Simulation summary

1. ScY$_5$Se$_6$ (C2/m, No. 12): r2SCAN elastic tensor component C$_{11}$ 133 GPa, elastic tensor component C$_{12}$ 48.0 GPa, elastic tensor component C$_{13}$ 71.7 GPa, elastic tensor component C$_{22}$ 133 GPa, elastic tensor component C$_{23}$ 72.1 GPa, elastic tensor component C$_{33}$ 108 GPa
2. VThN$_3$ (P1, No. 1): r2SCAN average QTAIM atomic volume of Th 17.2 Å3, average QTAIM atomic volume of V 6.8 Å3, average QTAIM atomic volume of N 11.9 Å3
3. Ag4GeSb3Te8 (R-3m): r2SCAN+rVV10 volume per atom 27.0 Å^3/atom
4. AuPF$_6$ (Fm$\bar{3}$m, No. 225): r2SCAN first-order pressure coefficient of the electronic gap -42.1 meV/GPa, theoretical band-gap deformation potential dE_g/d ln V 1.32 eV, theoretical logarithmic volume derivative of the minimum direct bandgap 1.31 eV, B 31.3 GPa
5. CoAgCsCl$_4$ (P2$_1$/m, No. 11): r2SCAN+U+rVV10 theoretical smallest direct gap 2.93 eV
6. RuNiMg$_4$La$_2$ (Amm2, No. 38): r2SCAN real part of the dielectric constant at a wavelength of 633 nm -2.8, optical dielectric constant (imaginary part, 633 nm) 21
7. Y2Al3Sn4 (Cmce): r2SCAN imaginary part of the interband dielectric function at 0.5 eV 72, imaginary part of the interband dielectric function at 0.75 eV 62, imaginary part of the interband dielectric function at 1 eV 58, imaginary part of the interband dielectric function at 1.25 eV 53, imaginary part of the interband dielectric function at 1.5 eV 42, imaginary part of the interband dielectric function at 2 eV 33
8. Mg6Ag10Zn (P-31m): r2SCAN ρλ figure of merit along the worst transport axis 11.7 ×10⁻¹⁶ Ω m²
9. Zn$_2$Cu$_3$Ni$_2$ (P$\bar{1}$, No. 2): r2SCAN electric field gradient V$_{zz}$ at Ni -0.83 ×10²¹ V/m², EFG asymmetry parameter η at the Ni site 0.76, size of the Ni NMR quadrupolar coupling C$_Q$ 3.26 MHz, highest Ni NQR frequency 1.78 MHz, electric field gradient V$_{zz}$ at Zn -0.89 ×10²¹ V/m², EFG asymmetry parameter η at the Zn site 0.70
10. aluminum tantalate (I4$_1$md, No. 109): r2SCAN bulk modulus 238 GPa
11. Hf4Ni3As8 (P-4m2): r2SCAN DOS at E$_F$ 0.26 per eV per atom
12. Ca2Ru2Si2B (C2/m): r2SCAN elastic tensor component C$_{44}$ 51.0 GPa, elastic tensor component C$_{55}$ 63.6 GPa, elastic tensor component C$_{66}$ 70.1 GPa, elastic tensor component C$_{15}$ -21.4 GPa, elastic tensor component C$_{25}$ 8.7 GPa, elastic tensor component C$_{35}$ 22.6 GPa
13. Y2(SO4)3 (R-3c): r2SCAN per-atom electron population of the occupied Y(4d) states 1.1, band center ε_4d − E$_{VBM}$ of occupied Y states -4.02 eV, per-atom electron population of the occupied S(3p) states 1.2, band center ε_3p − E$_{VBM}$ of occupied S states -6.07 eV, per-atom electron population of the occupied O(2p) states 4.9, band center ε_2p − E$_{VBM}$ of occupied O states -2.67 eV
14. Cu$_2$BaAs$_2$ (P4/nmm, No. 129): r2SCAN plasma frequency 4.31 eV, rms Fermi velocity ⟨v_F²⟩^(1/2) 6.47 ×10⁵ m/s, ρ·λ 18.1 ×10⁻¹⁶ Ω m², plasma frequency along the direction where it is lowest 1.90 eV, largest principal value of ω$_p$ 5.10 eV, resistivity scaling figure of merit ρλ for the best axis 13.1 ×10⁻¹⁶ Ω m²
15. Cs2Pa2S5 (Cmce): HSE06 theoretical smallest direct gap 0.73 eV
16. Mo$_5$WTa$_4$ (P4/mmm, No. 123): r2SCAN per-atom electron population of the occupied Ta(5d) states 3.9, centre of gravity of the occupied Ta 5d states with respect to the Fermi energy -2.14 eV, per-atom electron population of the occupied W(5d) states 4.8, centre of gravity of the occupied W 5d states with respect to the Fermi energy -2.67 eV, per-atom electron population of the occupied Mo(4d) states 5.3, centre of gravity of the occupied Mo 4d states with respect to the Fermi energy -2.17 eV
17. SnIn$_4$Ag$_3$Ba$_2$ (P$\bar{4}$m2, No. 115): r2SCAN shortest Ag–In bond length 2.79 Å, shortest In–Sn bond length 2.93 Å, shortest Ba–In bond length 3.65 Å
18. ZnZr$_6$As$_2$ (P$\bar{6}$2m, No. 189): r2SCAN average QTAIM atomic volume of Zr 18.1 Å3, average QTAIM atomic volume of Zn 20.8 Å3, average QTAIM atomic volume of As 25.8 Å3
19. IrBa$_2$O$_5$ (Pnma, No. 62): r2SCAN electron effective mass 3.10 m_e
20. Zr$_4$N$_5$ (C2/m, No. 12): r2SCAN imaginary part of the interband dielectric function at 3 eV 5.7, imaginary part of the interband dielectric function at 5 eV 6.7
21. Y6Ge3S14 (P3): r2SCAN + SOC hole-band spin splitting 6 meV, SOC-induced conduction-band spin splitting 2 meV
22. Mo$_5$AlMg$_3$NaO$_{20}$ (P$\bar{1}$, No. 2): r2SCAN electron effective mass 29.00 m_e
23. Co$_3$Lu$_2$Si$_5$ (C2/c, No. 15): r2SCAN per-atom electron population of the occupied Lu(5d) states 2.5, centre of gravity of the occupied Lu 5d states with respect to the Fermi energy -3.53 eV, per-atom electron population of the occupied Lu(4f) states 14, centre of gravity of the occupied Lu 4f states with respect to the Fermi energy -4.73 eV, per-atom electron population of the occupied Co(3d) states 8.0, centre of gravity of the occupied Co 3d states with respect to the Fermi energy -2.20 eV
24. Mn$_2$BaF$_6$ (P$\bar{3}$1m, No. 162): HSE06 theoretical smallest direct gap 4.79 eV